First-principles data

Within r²SCAN+rVV10, the etch step (*N)SiF3 + HF(g) + NH3(g) → *NH + NH3(g) + SiF4(g) (HF breaking the last Si-N back bond, with NH3 as the proton's relay; once the site has reacted with 2 HF; the site also has a dative bond to *NH2) on NH2/NH-terminated a-Si3N4 (4.3 NH2 nm⁻², 4.3 NH nm⁻²) (initial d(Si–F) = 1.61, 1.61 and 1.63 Å, d(Si–N) = 1.73 and 2.15 Å at the reacting Si, 1.73 Å bond cleaved, 1.16 nm² supercell) (remark: not checked against measurements; its edge-sharing tetrahedra may be unusually reactive; one patch of a glass that a learned potential made; one site of one small amorphous model; the surface is metastable, as it has a lower form) is found to have a reaction energy (from the separated reactants to the separated products) of -0.54 eV. Within r²SCAN+rVV10//rev-vdW-DF2, H atom transfer from adsorbed AlH3Cl to the Al-terminated Al3Ti(110) surface, leaving AlH2Cl* (remark: this method puts whole depositions too far uphill) is found to have a reaction energy (each species adsorbed separately) of -0.10 eV. the step in which adsorbed CCH2CH2C and adsorbed O react to give adsorbed CCH2CHC and adsorbed OH on Ru(0001) was studied in optB88-vdW//rev-vdW-DF2 (remark: not checked against measurements), where its reaction energy (each species adsorbed separately) equals 0.58 eV. The reaction Si-CH3 + H2O → Si-OH + CH4 of one molecule with one Si-CH3 bond in porous OSG (SiCOH) with CH3/Si = 2/3 (Si27C18O45H54 cell) (single typical site: bond length 1.84 Å, Si under attack with 3 O and 1 C neighbors, departing C with 3 H and 1 Si neighbors and angles to the bond of 110°, 111° and 111°) was studied in r²SCAN on r²SCAN+rVV10 geometries (remark: the same calculation in r2SCAN+rVV10 missed its lab check on reaction energies; the glass is a bond-switching model), where its reaction energy (from the free gas and the empty glass, with the by-product removed to the gas, negative if favourable) equals -1.17 eV. Within ωB97M-V//r²SCAN+rVV10, the reaction O-H* + Ta(NMe2)5 → O-Ta(NMe2)4* + HNMe2 (Ta(NMe2)5 = pentakis(dimethylamido)tantalum) at a full inhibitor layer of (dimethylamino)trimethylsilane (bound by SiMe3(NMe2) + H* → SiC3H9* + C2H7N; 2.8 per nm²) on amorphous SiO2 with 4.1 OH per 100 Å² of surface (1.45 nm² surface unit cell) (remark: not checked against measurements; one patch of a glass that a learned potential made; the slab has a lower form) is found to have a reaction energy (from the separated reactants to the adsorbed products) of 1.97 eV and a reaction energy (from the separated reactants to the separated products) of 1.19 eV. C2H2(a) → 2 CH(a) over Mo(321) was studied in RPBE//rev-vdW-DF2 (remark: not checked against measurements), where its reaction energy (each species adsorbed separately) equals 0.33 eV. The reaction In(CH3)3(g) → In(CH3)2* + CH3* (dissociative adsorption; In(CH3)2 goes to the N atom and CH3 to the Al atom) at two bonded surface atoms (bare Al and bare N) on AlN(10-10) clean surface (surface cell area 1.23 nm²) was studied in HSE06-D3(BJ)//r²SCAN+rVV10 (remark: not checked against measurements), where its reaction energy (from the separated reactants to the product) equals -2.84 eV. Within HSE06-D3(BJ)//r²SCAN+rVV10, the reaction H2(g) → H* + H* (dissociative adsorption) at the two atoms of one dimer (bare As and bare As) on bare GaAs (001) slab with a c(4×4)β surface reconstruction (dimer at the centre of its block, simulation cell of 1.28 nm²) (remark: not checked against measurements; other bonds change too) is found to have a reaction energy (from the separated reactants to the product) of 1.10 eV. H atom transfer from adsorbed CH3CH2CHC to the Si-terminated Mo3Si(110) surface, leaving CH3CHCHC* was studied in optB88-vdW//rev-vdW-DF2 (remark: not checked against measurements), where its reaction energy (each species adsorbed separately) equals 0.33 eV. Within HSE06-D3(BJ)//r²SCAN+rVV10, the reaction O-H* + Hf(NMe2)4 → O-Hf(NMe2)3* + HNMe2 (Hf(NMe2)4 = tetrakis(dimethylamido)hafnium) at a full inhibitor layer of ethanol (bound by EtOH + OH* → C2H5O* + H2O; 5.4 per nm²), less one molecule per cell, on amorphous Al2O3 with 7.2 OH per nm² (1.11 nm² cell) (remark: not checked against measurements; one patch of a glass that a learned potential made; the slab has a lower form) is found to have a reaction energy (from the separated reactants to the adsorbed products) of -0.18 eV and a reaction energy (from the separated reactants to the separated products) of 0.23 eV. Within r²SCAN+rVV10//rev-vdW-DF2, the reaction Ti(Cp)* → Ti* + (Cp)* on Al-terminated γ-TiAl(110) (remark: this method puts whole depositions too far uphill; the energy of spin polarization is rev-vdW-DF2's; the slab's lower magnetic state isn't used) is found to have a reaction energy (each species adsorbed separately) of 2.33 eV. The reaction O-H* + HfCl4 → O-HfCl3* + HCl at a full inhibitor layer of aniline (bound by aniline + OH* → C6H6N* + H2O; 2.7 per nm²), less one molecule per cell, on amorphous MoO3 with 4.1 OH per nm² (a model of molybdenum's native oxide) (1.46 nm² cell) was studied in rev-vdW-DF2//r²SCAN+rVV10 (remark: not checked against measurements; a structure isn't fully relaxed; one patch of a glass that a learned potential made), where its reaction energy (from the separated reactants to the separated products) equals -0.54 eV. Within HSE06-D3(BJ)//r²SCAN+rVV10, the reaction [C4H9S]* + HfCp(NMe2)3 → NMe2* + [C4H9S]Hf(C5H5)(NMe2)2 (HfCp(NMe2)3 = (cyclopentadienyl)tris(dimethylamido)hafnium) at a full inhibitor layer of butanethiol (bound by BuSH + OH* → C4H9S* + H2O; 3.3 per nm²) on amorphous HfO2 with 6.7 OH per 100 Å² of surface (1.19 nm² surface unit cell) (remark: not checked against measurements; one patch of a glass that a learned potential made) is found to have a reaction energy (from the separated reactants to the adsorbed products) of -0.39 eV and a reaction energy (from the separated reactants to the separated products) of 0.10 eV. The reaction [C6H7N]* + Ru(tmm)(CO)3 → [C6H7N]Ru(tmm)(CO)2* + CO (Ru(tmm)(CO)3 = tricarbonyl(trimethylenemethane)ruthenium) at a full inhibitor layer of aniline (bound by aniline → aniline*; 1.8 per nm²) on bare platinum(111) (1.67 nm² surface unit cell) was studied in r²SCAN+rVV10 (remark: not checked against measurements; the separated products may be too high), where its reaction energy (from the separated reactants to the separated products) equals 0.49 eV. Within r²SCAN+rVV10//rev-vdW-DF2, C2H4(ads) → 2 CH2(ads) on NiAl(110) with Al/Ni termination (remark: not checked against measurements) is found to have a reaction energy (each species adsorbed separately) of 0.96 eV. the elementary step CH3OH* → CH2OH* + H* at the Al/Sc-terminated (111) surface of Al3Sc was studied in r²SCAN+rVV10//rev-vdW-DF2 (remark: not checked against measurements), where its reaction energy (each species adsorbed separately) equals 0.10 eV.